Formula; Case; Theory; Remark; dTS(Si-H), breaking bond [Å]; ν_imag of the transition state (magnitude, slab frozen) [cm^-1]; net atomic Bader charges summed over the adsorbate in the transition state [e]; ZPE correction to the forward barrier [eV]
Si3H8* dissociation into SiH3SiH2SiH2* and H* on Si-terminated Mo3Si(110) with 14.8 preadsorbed F atoms per nm²; 1.35 nm² cell; rev-vdW-DF2; "the layer has a lower arrangement that the search missed; the surface itself rearranges; counts from the reactant's rearranged layer; the top may be too high, as its layer is in a higher form than the reactant's; may include a further rebuilding of the surface"; 1.93; 25; -0.04; -0.03